When MoCoSi (No. 216) is calculated with DFT (r2SCAN) (remark: without LO-TO splitting), the maximum zone-center phonon frequency (no LO-TO splitting) is 323 1/cm. We ran PET-OMAD-S (machine-learned potential) on CaGe2S3 (No. 139) (remark: without LO-TO splitting) and found that its maximum zone-center phonon frequency (no LO-TO splitting) is 290 1/cm. When TiRh3B (No. 221) is calculated with PET-MAD-S 1.6 (machine-learned potential) (remark: without LO-TO splitting), the maximum zone-center phonon frequency (no LO-TO splitting) is 620 1/cm. We ran SevenNet-0+D3(BJ) (machine-learned potential) on CdMnSe2 (No. 160) (remark: not the ground state; without LO-TO splitting) and found that its maximum zone-center phonon frequency (no LO-TO splitting) is 220 1/cm. When La6MoO12 (R-3) is calculated with r2SCAN+D3(BJ) (remark: without LO-TO splitting), the maximum zone-center phonon frequency (no LO-TO splitting) is 727 1/cm. We ran DFT (PBEsol) on PdIn2 (No. 140) (remark: without LO-TO splitting) and found that its maximum zone-center phonon frequency (no LO-TO splitting) is 208 1/cm. We ran DFT (PBEsol) on Zr3AlTe (No. 63) (remark: without LO-TO splitting) and found that its maximum zone-center phonon frequency (no LO-TO splitting) is 342 1/cm. When C18H10Cl2N2O4 (No. 14) (at 4.5 GPa) is calculated with r2SCAN+D3(BJ) (remark: without LO-TO splitting), the maximum zone-center phonon frequency (no LO-TO splitting) is 3290 1/cm. When Pb3ZnSTe3 (R3m) is calculated with hybrid DFT (HSE06) (remark: without LO-TO splitting), the maximum zone-center phonon frequency (no LO-TO splitting) is 302 1/cm. When HfPdNiGa (No. 216) is calculated with hybrid DFT (HSE06) (remark: without LO-TO splitting), the maximum zone-center phonon frequency (no LO-TO splitting) is 164 1/cm. When La2Zn5In3 (P-4m2) is calculated with DFT (PBEsol) (remark: without LO-TO splitting), the maximum zone-center phonon frequency (no LO-TO splitting) is 209 1/cm. We ran PET-MAD-S 1.6+D3(BJ) (machine-learned potential) on RbPbP (No. 186) (remark: without LO-TO splitting) and found that its maximum zone-center phonon frequency (no LO-TO splitting) is 274 1/cm. When NaAlSe2 (No. 122) is calculated with DFT (PBEsol) (remark: without LO-TO splitting), the maximum zone-center phonon frequency (no LO-TO splitting) is 377 1/cm. When NiAl3 (Pmmm) (+0.8% biaxial strain in the (001) plane) is calculated with vdW-DF (remark: without LO-TO splitting), the maximum zone-center phonon frequency (no LO-TO splitting) is 371 1/cm. When Ta5Ti3 (No. 229) is calculated with DFT (r2SCAN) (remark: without LO-TO splitting), the maximum zone-center phonon frequency (no LO-TO splitting) is 221 1/cm. We ran DFT (PBEsol) on a two-dimensional crystal of CdSnSeTe (-1% biaxial strain in its plane) (remark: doubtful: the smearing may have much effect on the result; without LO-TO splitting) and found that its maximum zone-center phonon frequency (no LO-TO splitting) is 173 1/cm.